First-principles data

Formula, Symmetry, Method, Remark, Result
AuGaSe2, C2/m, rMS-RPBEl, -, volume 24.3 Å3/atom
Cu2YBiO6, "R3, rhombohedral", PBEsol+U, "doubtful: the run may have ended in a false, metastable or unconverged electronic or spin state", maximum local spin moment 0.033 μB